Relaxed structures from a DFT study of the reaction GeH4(g) → GeH3* + H* (dissociative adsorption) at the two atoms of one dimer (bare Si and bare Si) on otherwise H-covered 3C-SiC(001)-2×1

They can include metastable forms and reference structures, such as a clean host or a free molecule. Learned potentials proposed many of the starting structures, and made any amorphous part.

A slab (C48GeH34Si64), relaxed in r2SCAN+rVV10 with the first 48 atoms held:
147
Lattice="12.311 0 0 0 12.311 0 0 0 25" pbc="T T F"
H 1.539 1.739 6
H 4.617 1.739 6
H 7.694 1.739 6
H 10.772 1.739 6
H 1.539 4.416 6
H 4.617 4.416 6
H 7.694 4.416 6
H 10.772 4.416 6
H 1.539 7.895 6
H 4.617 7.895 6
H 7.694 7.895 6
H 10.772 7.895 6
H 1.539 10.572 6
H 4.617 10.572 6
H 7.694 10.572 6
H 10.772 10.572 6
Si 1.539 1.21 7.393
Si 4.617 1.21 7.393
Si 7.694 1.21 7.393
Si 10.772 1.21 7.393
Si 1.539 4.946 7.393
Si 4.617 4.946 7.393
Si 7.694 4.946 7.393
Si 10.772 4.946 7.393
Si 1.539 7.365 7.393
Si 4.617 7.365 7.393
Si 7.694 7.365 7.393
Si 10.772 7.365 7.393
Si 1.539 11.101 7.393
Si 4.617 11.101 7.393
Si 7.694 11.101 7.393
Si 10.772 11.101 7.393
C 0 1.539 8.399
C 3.078 1.539 8.399
C 6.156 1.539 8.399
C 9.233 1.539 8.399
C 0 4.617 8.399
C 3.078 4.617 8.399
C 6.156 4.617 8.399
C 9.233 4.617 8.399
C 0 7.694 8.399
C 3.078 7.694 8.399
C 6.156 7.694 8.399
C 9.233 7.694 8.399
C 0 10.772 8.399
C 3.078 10.772 8.399
C 6.156 10.772 8.399
C 9.233 10.772 8.399
Si 3.091 0 9.527
Si 6.144 0 9.526
Si 9.246 0 9.527
Si 12.299 0 9.526
Si 3.088 3.078 9.456
Si 6.144 3.077 9.455
Si 9.245 3.078 9.458
Si 12.298 3.078 9.457
Si 3.089 6.156 9.525
Si 6.148 6.156 9.526
Si 9.251 6.156 9.527
Si 12.297 6.156 9.528
Si 3.088 9.233 9.456
Si 6.144 9.234 9.455
Si 9.245 9.233 9.458
Si 12.298 9.233 9.457
C 1.538 3.078 10.535
C 7.688 3.077 10.532
C 1.538 9.233 10.535
C 7.688 9.234 10.532
C 1.539 0 10.576
C 4.618 0 10.63
C 7.694 0 10.575
C 10.774 0 10.627
C 4.616 3.077 10.586
C 10.773 3.078 10.587
C 1.539 6.155 10.576
C 4.619 6.156 10.627
C 7.699 6.156 10.574
C 10.775 6.156 10.63
C 4.616 9.234 10.586
C 10.773 9.233 10.587
Si 1.538 1.552 11.623
Si 7.697 1.552 11.622
Si 1.534 4.604 11.624
Si 7.736 4.606 11.624
Si 1.534 7.707 11.624
Si 7.736 7.705 11.624
Si 1.538 10.759 11.623
Si 7.697 10.759 11.622
Si 4.618 1.552 11.719
Si 10.772 1.552 11.716
Si 4.612 4.604 11.711
Si 10.766 4.605 11.726
Si 4.612 7.707 11.711
Si 10.766 7.706 11.726
Si 4.618 10.759 11.719
Si 10.772 10.759 11.716
C 0.02 1.546 12.761
C 3.059 1.545 12.761
C 6.177 1.547 12.762
C 9.214 1.542 12.757
C 0.021 4.612 12.766
C 3.059 4.608 12.756
C 6.167 4.604 12.764
C 9.216 4.606 12.758
C 0.021 7.699 12.766
C 3.059 7.703 12.756
C 6.167 7.707 12.764
C 9.216 7.705 12.758
C 0.02 10.765 12.761
C 3.059 10.766 12.761
C 6.177 10.764 12.762
C 9.214 10.769 12.757
Si 6.717 6.156 13.596
Si 0.347 0 13.789
Si 2.729 0 13.789
Si 6.508 0 13.79
Si 8.889 0 13.786
Si 0.346 3.079 13.807
Si 2.728 3.078 13.803
Si 6.528 3.072 13.806
Si 8.908 3.084 13.799
Si 0.34 6.155 13.802
Si 2.725 6.155 13.772
Si 0.346 9.232 13.807
Si 2.728 9.233 13.803
Si 6.528 9.239 13.806
Si 8.908 9.227 13.799
Si 9.06 6.155 13.994
H 3.438 0 15.095
H 5.797 0 15.095
H 9.596 0 15.093
H 11.952 0 15.096
H 3.452 3.085 15.102
H 5.798 3.086 15.103
H 9.607 3.076 15.109
H 11.949 3.075 15.112
H 3.455 6.155 15.072
H 5.813 6.156 15.141
H 11.987 6.156 15.128
H 3.452 9.226 15.102
H 5.798 9.224 15.103
H 9.607 9.235 15.109
H 11.949 9.236 15.112
Ge 5.721 6.161 16.729
H 4.95 7.425 17.048
H 4.961 4.892 17.055
H 7.161 6.168 17.199

A slab (C48GeH34Si64), relaxed in r2SCAN+rVV10 with the first 48 atoms held:
147
Lattice="12.311 0 0 0 12.311 0 0 0 25" pbc="T T F"
H 1.539 1.739 6
H 4.617 1.739 6
H 7.694 1.739 6
H 10.772 1.739 6
H 1.539 4.416 6
H 4.617 4.416 6
H 7.694 4.416 6
H 10.772 4.416 6
H 1.539 7.895 6
H 4.617 7.895 6
H 7.694 7.895 6
H 10.772 7.895 6
H 1.539 10.572 6
H 4.617 10.572 6
H 7.694 10.572 6
H 10.772 10.572 6
Si 1.539 1.21 7.393
Si 4.617 1.21 7.393
Si 7.694 1.21 7.393
Si 10.772 1.21 7.393
Si 1.539 4.946 7.393
Si 4.617 4.946 7.393
Si 7.694 4.946 7.393
Si 10.772 4.946 7.393
Si 1.539 7.365 7.393
Si 4.617 7.365 7.393
Si 7.694 7.365 7.393
Si 10.772 7.365 7.393
Si 1.539 11.101 7.393
Si 4.617 11.101 7.393
Si 7.694 11.101 7.393
Si 10.772 11.101 7.393
C 0 1.539 8.399
C 3.078 1.539 8.399
C 6.156 1.539 8.399
C 9.233 1.539 8.399
C 0 4.617 8.399
C 3.078 4.617 8.399
C 6.156 4.617 8.399
C 9.233 4.617 8.399
C 0 7.694 8.399
C 3.078 7.694 8.399
C 6.156 7.694 8.399
C 9.233 7.694 8.399
C 0 10.772 8.399
C 3.078 10.772 8.399
C 6.156 10.772 8.399
C 9.233 10.772 8.399
Si 3.09 0 9.527
Si 6.144 0 9.526
Si 9.246 0 9.526
Si 12.299 0 9.526
Si 3.088 3.078 9.456
Si 6.144 3.077 9.455
Si 9.245 3.078 9.457
Si 12.298 3.078 9.457
Si 3.089 6.156 9.526
Si 6.148 6.156 9.527
Si 9.251 6.155 9.527
Si 12.297 6.155 9.528
Si 3.088 9.233 9.456
Si 6.144 9.234 9.455
Si 9.245 9.233 9.457
Si 12.298 9.233 9.457
C 1.538 3.078 10.535
C 7.689 3.076 10.531
C 1.538 9.233 10.535
C 7.689 9.235 10.531
C 1.539 0 10.576
C 4.618 0 10.629
C 7.694 0 10.574
C 10.773 0 10.627
C 4.616 3.077 10.585
C 10.773 3.078 10.587
C 1.539 6.155 10.576
C 4.619 6.156 10.628
C 7.699 6.155 10.575
C 10.775 6.155 10.63
C 4.616 9.234 10.585
C 10.773 9.233 10.587
Si 1.538 1.552 11.623
Si 7.697 1.552 11.621
Si 1.535 4.604 11.624
Si 7.735 4.605 11.624
Si 1.534 7.707 11.624
Si 7.735 7.706 11.624
Si 1.538 10.759 11.623
Si 7.697 10.759 11.621
Si 4.617 1.552 11.718
Si 10.772 1.552 11.716
Si 4.61 4.603 11.711
Si 10.767 4.605 11.726
Si 4.61 7.708 11.711
Si 10.767 7.706 11.726
Si 4.617 10.759 11.717
Si 10.772 10.759 11.716
C 0.02 1.546 12.761
C 3.059 1.545 12.76
C 6.177 1.546 12.76
C 9.213 1.542 12.758
C 0.022 4.613 12.767
C 3.059 4.608 12.756
C 6.168 4.601 12.763
C 9.216 4.605 12.758
C 0.022 7.698 12.767
C 3.059 7.703 12.756
C 6.168 7.711 12.763
C 9.216 7.706 12.758
C 0.02 10.765 12.761
C 3.059 10.766 12.761
C 6.177 10.765 12.76
C 9.214 10.769 12.758
Si 6.709 6.156 13.594
Si 0.347 0 13.789
Si 2.728 0 13.789
Si 6.508 0 13.788
Si 8.888 0 13.786
Si 0.346 3.079 13.807
Si 2.727 3.078 13.803
Si 6.524 3.069 13.806
Si 8.906 3.084 13.8
Si 0.343 6.155 13.804
Si 2.731 6.155 13.777
Si 0.346 9.232 13.807
Si 2.727 9.233 13.803
Si 6.525 9.242 13.805
Si 8.906 9.227 13.8
Si 9.052 6.156 13.985
H 3.438 0 15.095
H 5.794 0 15.092
H 9.594 -0.001 15.094
H 11.952 0 15.096
H 3.448 3.083 15.104
H 5.787 3.081 15.099
H 9.606 3.076 15.111
H 11.948 3.074 15.112
H 3.474 6.155 15.07
H 5.746 6.162 15.1
H 11.984 6.155 15.127
H 3.449 9.227 15.103
H 5.787 9.232 15.098
H 9.604 9.233 15.112
H 11.948 9.237 15.112
Ge 6.322 6.167 16.597
H 7.123 4.892 16.73
H 7.141 7.431 16.721
H 5.026 6.18 17.396
